Calculations on trigonal TiCuB (P-3m1, trigonal) with RPA@r2SCAN yield a formation enthalpy of -0.4 eV atom⁻¹.
With BEEF-vdW, we obtain for monoclinic Sc4SbTeSeS (P2/m, monoclinic) (remark: doubtful: it includes the strain energy of another functional's geometry) a formation enthalpy of -1.4 eV atom⁻¹.